According to optB88-vdW//r2SCAN+rVV10, the reaction C2H5O* + H2 → EtOH + H* at a full inhibitor layer of ethanol (bound by EtOH → C2H5O* + ½ H2; 5.7 per nm²) on bare Ru(0001) (1.57 nm² cell) (remark: r2SCAN+rVV10 missed its lab check on layers' densities and losses) has an energy change of reaction from isolated reactants to adsorbed products of -0.53 eV, a reaction energy from the separated reactants to the separated products of 0.16 eV and a desorption energy of the gaseous by-product of 0.69 eV.

At the rev-vdW-DF2//r2SCAN+rVV10 level, the reaction C5H13O2Si* + H2O → C5H14O3Si + H* at a full inhibitor layer of trimethoxy(propyl)silane (bound by Si(nPr)(OMe)3 → SiC5H13O2* + CH2O* + ½ H2; 2.0 per nm²) on bare Mo(110) (1.54 nm² cell) (remark: r2SCAN+rVV10 missed its lab check on layers' densities and losses) shows an energy change of reaction from isolated reactants to adsorbed products of -0.02 eV, a reaction energy from the separated reactants to the separated products of 0.48 eV, an E(separated products) − E(separated reactants), with the surface annealed of 0.08 eV and a desorption energy of the gaseous by-product of 0.50 eV.

According to optB88-vdW//r2SCAN+rVV10, the reaction O-H* + RuO4 → O-RuO3(OH)* at a full inhibitor layer of butylphosphonic acid (bound by BuPO3H2 + OH* → PC4H10O3* + H2O; 3.4 per nm²), less one molecule per cell, on OH-terminated amorphous SiO2 (4.1 OH nm⁻²) (1.45 nm² supercell) (remark: not checked against measurements; one patch of a glass that a learned potential made; the slab has a lower form) has an energy change of reaction from isolated reactants to adsorbed products of 0.45 eV.